Calculated properties

## triclinic Zn4SnGeSi2N8 [P1]
PET-OMat-S (machine-learned potential) results
formation energy: -0.45 eV per atom

## orthorhombic Na2La2O3Se [Imm2]
DFT-PBE results
formation energy: -2.37 eV per atom

## rhombohedral CaGeS2 [R-3m]
DFT-PBE results
formation energy: -1.14 eV per atom

## triclinic Mg2MnFe2O5 [P1]
PBE+U results
formation energy: -2.21 eV per atom

## monoclinic W2Ta2Ge3Si5 [Pm]
optB88-vdW results
formation energy: -0.03 eV per atom

## BaCaZr2O6 [P4/mmm]
DFT (LDA) results
formation energy: -3.59 eV per atom

## hexagonal InGaSe2 [P-6m2]
PBE+D3 results
formation energy: -0.56 eV per atom

## orthorhombic HfGeNb2O8 [Pmm2]
r2SCAN+rVV10 results
formation energy: -2.65 eV per atom

## rhombohedral Sn2GeSi7 [R3m]
DFT-r2SCAN results
formation energy: 0.12 eV per atom

## tetragonal ZrTiPd2Sn2 [P-4m2]
DFT-PBE results
formation energy: -0.67 eV per atom

## rhombohedral lanthanum aluminate [R-3c]
DFT-r2SCAN results
formation energy: -3.69 eV per atom
experimental value: formation enthalpy = -1801.6 kJ/mol (perovskite, 298 K)

## cubic Ru3Ge [Pm-3m]
DFT-PBEsol results
formation energy: 0.21 eV per atom

## orthorhombic NiCdGa4Bi4 [C222]
PET-OMat-S (machine-learned potential) results
formation energy: 0.10 eV per atom

## monoclinic ZrHf3O8 [Cm]
DFT-r2SCAN results
remark: doubtful: it includes the strain energy of another functional's geometry
formation energy: -3.81 eV per atom

## orthorhombic Ni2BiAsO6 [Cmcm]
PBE+U results
formation energy: -1.52 eV per atom

## NiCu [Pm-3m]
vdW-DF-C09 results
remark: doubtful: it includes the strain energy of another functional's geometry
formation energy: 0.09 eV per atom

## Zn3SiTe [Pmmm]
DFT (LDA) results
formation energy: 0.23 eV per atom

## trigonal InGa2Sb3 [P3m1]
DFT-PBE results
formation energy: -0.13 eV per atom

## CuSbSe2 [R3m]
DFT-PBE results
formation energy: -0.02 eV per atom
experimental value: CuSbSe2 (Pnma): formation enthalpy = -98.5 kJ/mol (298 K, EMF)

## cubic Ni3Cd2Si3P6 [I-43m]
DFT-PBE results
formation energy: -0.07 eV per atom

## MgGePSb [R3m]
PET-OMAD-S (machine-learned potential) results
formation energy: 0.09 eV per atom

## hexagonal Ca3SeTe2 [P-6m2]
DFT-PBEsol results
formation energy: -1.70 eV per atom

## LiCSe2 [P21/c]
SevenNet-0 (machine-learned potential) results
remark: doubtful: it relaxed to a cell whose proportions differ from the given one's by over 8%
formation energy: -0.22 eV per atom

## rhombohedral InGa2AlO6 [R3], R3 configuration, 46% heteroatomic pairs
PBEsol+D3 results
remark: doubtful: it includes the strain energy of another functional's geometry
formation energy: -2.17 eV per atom